Computed values

K2CoS2 (space group Ibam), Rb substituting for K, 1 in 12; DFT-PBEsol (remark: not the ground state); substitution energy 0.08 eV
VTe2 (vanadium(IV) telluride) (space group P-3m1), zirconium-on-vanadium substitution, 1 in 9; r2SCAN+rVV10; substitution energy -1.77 eV
PdPtSi (space group Pnma), nickel-on-palladium substitution, 1 in 8; r2SCAN+rVV10 (remark: doubtful: it includes the strain energy of another functional's geometry); substitution energy 0.79 eV
AuNi5Te8 (space group I-4m2), Pt substituting for Ni (4-fold site), 1 in 10; DFT-r2SCAN; substitution energy -0.37 eV